At the r2SCAN meta-GGA level, an O atom (bonded to 2 In, 1 Ga and 1 Zn; 3.86 Å from the defect) at an O vacancy holding two H (charge +2; as one H on metal and a hydroxyl; the missing O was bonded to 2 In, 1 Ga and 1 Zn; nearest metals In at 2.0 Å, Zn at 2.1 Å, Ga at 2.3 Å, In at 2.8 Å and Zn at 3.2 Å) in am-InGaZnO₄ (remark: not checked against measurements; a learned potential made the glass; without the cell's charged background, about 0.2 eV higher per unit of positive charge; with the core hole its sign may differ) shows an initial-state O 1s binding-energy shift (relative to its element's mean in the defect-free film) of 0.02 eV and an initial-state O 1s binding-energy shift (relative to the same atom without the defect) of 0.11 eV.